First-principles data

Calculations on Bi5Rh2O12 [C2/m] with DFT-r2SCAN yield a magnetic moment per atom of 0.00 μB per atom.
With r2SCAN+rVV10, we obtain for Rb2Mg3SnAs4 [Cm] an average volume per atom of 28.2 A^3/atom.
With DFT-r2SCAN, we obtain for Zn2GaO2N [Cmc2_1] a 3d-projected electron count per Zn site in the occupied bands of 9.9, an occupied Zn 3d band centre relative to the VBM of -4.86 eV, a 4s-projected electron count per Ga site in the occupied bands of 0.7, an occupied Ga 4s band centre relative to the VBM of -6.69 eV, a 4p-projected electron count per Ga site in the occupied bands of 0.9 and an occupied Ga 4p band centre relative to the VBM of -3.77 eV.
With DFT-r2SCAN, we obtain for TbHP4O12 [P2_1/c] a hole effective mass at 5° from the normal to the ab plane of 34 m_e.
Calculations on BaPb2Sn3Te6 [C2/m] with r2SCAN+rVV10 yield an E_f of -0.62 eV/atom.
With DFT-HSE06, we obtain for Ba2Mg12Si7 [P-3] a theoretical electronic band gap of 0.45 eV.
With r2SCAN+rVV10, we obtain for Bi2MnS4 [Fd-3m] an absolute value of the spin moment μ_S at the Mn site (SOC included) of 4.16 μB.
Calculations on FeRh2Ir [Cmmm] with DFT-r2SCAN yield a d_NN(Fe–Rh) of 2.67 angstrom and a d_NN(Rh–Ir) of 2.67 angstrom.
Calculations on Sc3IrO7 [C222_1] with DFT-r2SCAN yield a m_e* (DOS) of 5.7 m_e, an effective density of states in the conduction band at 300 K of 3.4e+20 cm^-3, a spacing of the two lowest conduction bands in the spin channel of the CBM of 0.00 eV, a hole eff. mass of 3.4 m_e, a DOS effective mass m*_DOS (holes) of 4.8 m_e and a valence band effective density of states N_v at 300 K of 2.6e+20 cm^-3.
Calculations on PaO2Br [Cmcm] with r2SCAN+rVV10 yield a 6d-projected electron count per Pa site in the occupied bands of 1.6, an occupied Pa 6d band centre relative to the VBM of -3.49 eV, a 5f-projected electron count per Pa site in the occupied bands of 1.5, an occupied Pa 5f band centre relative to the VBM of -2.29 eV, a 2p-projected electron count per O site in the occupied bands of 4.5 and an occupied O 2p band centre relative to the VBM of -2.88 eV.
Calculations on KMoO3F [P2_1/m] with DFT-r2SCAN yield an E_f of -2.42 eV/atom.
With r2SCAN+rVV10, we obtain for Tl2CaUSe4 [P2/m] an E_f of -1.35 eV/atom.
Calculations on CaBeP [P6_3/mmc] with DFT-r2SCAN yield an E_f of -0.86 eV/atom.
Calculations on Cs2Ni3CoF12 [C2/m] with r2SCAN+U yield a d_NN(Co–F) of 1.91 angstrom, a d_NN(Ni–F) of 1.92 angstrom and a d_NN(Cs–F) of 3.12 angstrom.
Calculations on CaY2Mg2 [Cmcm] with DFT-r2SCAN yield a N_3d(E_F) of Ca in states/(eV·Ca atom) of 0.55 and a N_4d(E_F) of Y in states/(eV·Y atom) of 1.25.
With DFT-r2SCAN, we obtain for CaLaZn2Si2 [P-3m1] a lightness (L*) of 75, a CIELAB a* of -1, a CIELAB b* of 9 and a C* of 9.
With r2SCAN+U, we obtain for Sr2Cu3O4I2 [I4/mmm] an average volume per atom of 20.1 A^3/atom.
Calculations on La4MnSn8 [Pmm2] with DFT-r2SCAN yield a V_zz(Mn) of -0.93 ×10²¹ V/m², a manganese electric field gradient (EFG) asymmetry parameter of 0.62, an absolute value of eQV_zz/h at the manganese nucleus of 7.42 MHz and a highest-frequency Mn NQR line of 2.09 MHz.
Calculations on C7H13NO2S2 [P2_1] with DFT-r2SCAN yield a r2SCAN band gap without spin-orbit coupling of 4.34 eV.
With DFT-r2SCAN, we obtain for Hf4MnCu [P4/mmm] a ρ × λ (worst axis) of 36.3 ×10⁻¹⁶ Ω m² and a degree of transport spin polarisation of 0.0 %.
Calculations on Mg5Rh4Ag [P4/mmm] with DFT-r2SCAN yield a N_4d(E_F) of Rh in states/(eV·Rh atom) of 0.51 and a N_4d(E_F) of Ag in states/(eV·Ag atom) of 0.022.
With DFT-r2SCAN, we obtain for CeAuCd [P-62m] an E_f of -0.67 eV/atom.
Calculations on HfTi5N6 [C2/m] with DFT-r2SCAN yield a DOS(E_F) (with SOC) of 0.41 per eV per atom and an atomisation energy per atom including spin-orbit effects of 6.75 eV/atom.
Calculations on Pd2Au3In2 [C2/m] with DFT-r2SCAN yield an absorption cross section per unit volume of a small sphere in water from 400 to 700 nm of 23 μm²/μm³ and an absorption cross section per unit volume of a small sphere in water from 700 to 1350 nm of 3.7 μm²/μm³.